reaction Rh(acac)(CO)2* → Rh(acac)(CO)* + CO* on Rh(211) precovered with 7.3 CO per nm², 1.78 nm² cell, acac: acetylacetonate by harmonic transition-state theory on RPBE//rev-vdW-DF2 (remark: may be too fast, as any rise to the separated fragments isn't counted) → log10 of the probability of reaction per impinging gas molecule at 300 °C, provided the layer does not block it -20.8
H<sub>2</sub>O(ads) → OH(ads) + H(ads) on Mo(321) at a N(CH<sub>3</sub>)<sub>2</sub> precoverage of 3.6 nm⁻², 1.11 nm² cell by harmonic transition-state theory on r²SCAN+rVV10//rev-vdW-DF2 (remark: the same calculation in rev-vdW-DF2 missed its lab check on clean surfaces' barriers; any barrier to entering the layer is left out) → log10 of the probability of reaction per impinging gas molecule at 300 °C, provided the layer does not block it -0.1
reaction Ru(dmbd)(CO)3* → Ru(CH3C(CH2)C(CH2)CH2)(CO)3* + H* on Ru(10-15) precovered with 1.2 dmbd per nm², 1.69 nm² cell, dmbd: 2,3-dimethylbutadiene by harmonic transition-state theory on rev-vdW-DF2 (remark: this method missed its lab check on clean surfaces' barriers; may be too fast, as any rise to the separated fragments isn't counted) → log10 of the probability of reaction per impinging gas molecule at 300 °C, provided the layer does not block it 0.0
CH<sub>3</sub>CH<sub>2</sub>OH* → CH<sub>2</sub>CH<sub>2</sub>OH* + H* on Ir(111) precovered with 7.8 Cl/nm², 1.03 nm² cell by harmonic transition-state theory on r²SCAN+rVV10//rev-vdW-DF2 (remark: the same calculation in rev-vdW-DF2 missed its lab check on clean surfaces' barriers; the barrier may be too high, as the path starts above the reactants' lowest state; the search may have missed a lower arrangement of the layer) → log10 of the probability of reaction per impinging gas molecule at 300 °C, provided the layer does not block it -9.3